DFT results

When an O atom (neighbours Zn at 1.98 Å (which has 4 O), In at 2.10 Å (4 O), Zn at 2.11 Å (4 O), In at 2.17 Å (5 O); 2.49 Å from the defect) at an O vacancy (charge +2; the missing O was bonded to 1 In, 1 Ga and 1 Zn; nearest metals Ga at 2.1 Å, In at 2.5 Å, Zn at 2.5 Å, In at 3.3 Å and Ga at 3.4 Å) in low-density amorphous InGaZnO4 (4.75 g/cm³) is calculated with DFT (r2SCAN) (remark: not checked against measurements; a learned potential made the glass; without the cell's charged background, about 0.2 eV higher per unit of positive charge; with the core hole its sign may differ), the O 1s binding energy shift in the initial-state approximation, relative to the O mean in the pristine film is 0.69 eV and the defect-induced initial-state shift in the O 1s binding energy of the same atom is 0.88 eV.